At the optB88-vdW level, hexagonal CaCdAsH (space group P6₃mc) ([11-20] axis strained uniaxially by +1%) shows a total energy per atom referenced to zero strain of 0.467 meV atom⁻¹ and a stress along the uniaxial loading direction (positive for tension) of 0.723 GPa. According to PBEsol, trigonal Ga₂AlP₂Sb (space group P3m1) has an E_form of -0.29 eV/atom. According to r²SCAN, monoclinic dilanthanum trisulfide (space group C2/m) (remark: without LO-TO splitting) has a highest phonon wavenumber at q = 0 (without LO–TO splitting) of 268 cm-1. At the r²SCAN level, L10 VRh (same cell size and shape as VPt) shows a mean density of states in a window of roughly ±0.2 eV centred on EF of 1.159 states/eV per atom, an avg. Fermi velocity vF of 4.466 10⁵ m/s and a highest spin magnetic moment among all atomic sites of 0.048 Bohr magnetons. At the r²SCAN level, rhombohedral caesium hexachloroantimonate (space group R-3) (+1.2% isotropic strain within the (0001) plane) shows a lowest zone-center optical phonon frequency (negative if imaginary) of 35.96 cm-1, an average high-frequency dielectric constant of 2.829 and a directionally averaged long-wavelength refractive index of 1.682. At the MACE-MPA-0 (machine-learned potential) level, orthorhombic MgY₂O₄ (space group Cmcm) (remark: without LO-TO splitting) shows a highest phonon wavenumber at q = 0 (without LO–TO splitting) of 567 cm-1. At the PBEsol level, Mg2Zn2S3Te (space group Amm2) (-3.6% uniaxial strain along [010], other dimensions held) shows a lowest zone-center optical phonon frequency (negative if imaginary) of 38.86 cm-1. According to PBEsol, trigonal InGaAl₆N₈ (space group P3m1) has a computed VBM–CBM gap of 1.17 eV. At the MACE-MPA-0 (machine-learned potential) level, orthorhombic Ta₃Rh₅ (space group Cmmm) (+0.8% isotropic strain within the (001) plane) (remark: without LO-TO splitting) shows a highest phonon wavenumber at q = 0 (without LO–TO splitting) of 192 cm-1. At the LDA level, tetragonal ordered Ca₀.₂₅Sr₀.₇₅S (space group P4/mmm) (+3% isotropic strain within the (100) plane) shows a total energy per atom referenced to zero strain of 16.05 meV atom⁻¹ and a mean in-plane stress σ∥ (positive = tensile) of 3.282 GPa. At the r²SCAN level, rhombohedral Ti₆WO₁₂ (space group R-3) (remark: doubtful: two programs disagree under PBEsol) shows a highest spin magnetic moment among all atomic sites of 1.158 Bohr magnetons. According to HSE12, Rb2ZnF4 (space group I4/mmm) (on the lattice of Rb2CdF4) (remark: without LO-TO splitting) has a highest phonon wavenumber at q = 0 (without LO–TO splitting) of 412 cm-1. At the MACE-MPA-0 (machine-learned potential) level, hexagonal tungsten dinitride (space group P6₄22) shows an E_form of -0.25 eV/atom. According to SevenNet-0 (machine-learned potential), monoclinic Mg₂Hg₂TeSe₃ (space group Cm) has a speed of sound (shear waves, polycrystal) of 1.505 km s⁻¹ and an elastic Debye temperature θD of 161.7 K. At the DD-r2SCANH level, hexagonal rubidium cadmium trichloride (space group P6₃/mmc) shows a computed lowest direct band-gap energy E_dir of 6.884 eV. According to HSE06+D3(BJ), Hf3Te2 (space group I4/mmm) (-0.75% biaxial strain in the (001) plane) has a V/N of 22.6 Å³ per atom. According to r²SCAN, Pd3TeSe5 (space group R3) has a mean density of states in a window of roughly ±0.2 eV centred on EF of 0.383 states/eV per atom. According to Hartree-Fock, rhombohedral Ga₂Al₅As₂Sb₅ (space group R3m) has an elastic Debye temperature θD of 350.9 K. According to r²SCAN, tetragonal Au₂ZnSiO₄ (space group I-4) (same cell size and shape as Ag₂ZnSiO₄) has a lowest zone-center optical phonon frequency (negative if imaginary) of -115.1 cm-1. According to HISS, cubic Nb₂CrMn (space group Fm-3m) has a V/N of 14.3 Å³ per atom. At the GLLB-SC level, trigonal Mg₂CdP₂ (space group P3m1) shows a mh* (harmonic average over directions) of 0.398 m₀. At the optPBE-vdW level, rhombohedral HgZnSSe (space group R3m) (-1% isotropic strain within the (0001) plane) shows a V/N of 25.3 Å³ per atom. According to HSE06, hexagonal Ag₄Pt₂GaSi (space group P-6m2) has a mean density of states in a window of roughly ±0.2 eV centred on EF of 0.375 states/eV per atom. According to r²SCAN, monoclinic Cu₂ZnCdV₂O₈ (space group C2/m) (+1.5% isotropic strain within the (001) plane) has a V/N of 11.9 Å³ per atom.